Calculations on the elementary step AlH3* + CuCl* → AlH3Cl* + Cu* on Al-terminated θ-CuAl2(001) with r²SCAN+rVV10//rev-vdW-DF2 (remark: the same calculation in rev-vdW-DF2 missed its lab check; the saddle is only one stage's, and another may be higher; DFT didn't follow the whole path) yield an activation barrier with respect to the separately adsorbed reactants of 0.34 eV.